compound  system  functional  deformation energy of the surface [eV]  deformation energy of the adsorbate [eV]  interaction energy of the deformed adsorbate and surface [eV]  nonlocal dispersion term of the adsorption energy [eV]  zero-point energy change on adsorption [eV]  highest harmonic wavenumber of the adsorbate [cm-1]
SiH4 adsorbed on Si(100)-(2×1) with one OH and one H per dimer, all OH on the same side of the row  coverage 0.85 per nm², intact  r2SCAN+rVV10  0.02  0.01  -0.29  -0.16  0.06  2253